DFT results

amorphous GeSe with one added Co atom, charge 0, mean over cells; r2SCAN meta-GGA (remark: a learned potential made the glass); Bader charge of Co at the start of migration: 0.27 e; total spin moment at the initial state (IS) of the hop: 1 μB; nearest-neighbor distance of Co in the initial state of migration: 2.29 Å; network deformation energy of the glass in the initial configuration of the diffusion hop: 1.25 eV
pristine cobalt (0001) substrate, surface Co atom (bonded to 9 Co, and to O of the adsorbate; 0.1 Å above the adsorbate-free surface's top heavy atom; one of 2 alike) beside intact adsorbed acetone, coverage 1.19 per nm²; r²SCAN on r²SCAN+rVV10 geometries; ground-state QTAIM charge of Co: 0.17 e; atoms-in-molecules (AIM) charge on Co with the core vacancy present and its charge counted: 0.04 e; ground-state local spin moment of Co: 1.91 μB; local spin moment m_s(Co) with the core hole present: 0.57 μB
added cobalt atom in densified amorphous SiO₂, charge 0, mean over cells; r2SCAN meta-GGA (remark: the glass is a bond-switching model; an electronic state is unsure); q_Bader(Co) at the migration saddle: 0.34 e; M_tot at the migration TS: 3 μB; distance from Co to its nearest atom at the transition state of migration: 2.12 Å; strain energy of the amorphous host at the migration saddle point: 0.77 eV
amorphous HfAl₂O₅ with one added Co atom, charge 0, mean over cells; r2SCAN meta-GGA (remark: a learned potential made the glass); Bader charge of Co at the start of migration: 0.36 e; total spin moment at the initial state (IS) of the hop: 1 μB; nearest-neighbor distance of Co in the initial state of migration: 1.98 Å; network deformation energy of the glass in the initial configuration of the diffusion hop: 0.58 eV
an extra Co atom in amorphous SiO2 of low density, charge 0, mean over cells; r2SCAN meta-GGA (remark: the glass is a bond-switching model; an electronic state is unsure); q_Bader(Co) at the migration saddle: 0.21 e; M_tot at the migration TS: 2 μB; distance from Co to its nearest atom at the transition state of migration: 2.21 Å; strain energy of the amorphous host at the migration saddle point: 0.26 eV